Simulation summary

hexagonal ZrReS4 (#187) / PBE+D3(BJ) / volume 19.3 Å³/atom
GeSiO4 (I-4), +2% uniaxial strain along [001], other dimensions held / HSE06@PBE / calculated band gap 6.65 eV